First-principles data

* h-BN (space group P63/mmc), vacancy of N, at the measured lattice, charge 0, spin 1/2, about Cs symmetry: HSE spin population summed over all B atoms 0.87 electrons, spin population summed over all N atoms 0.13 electrons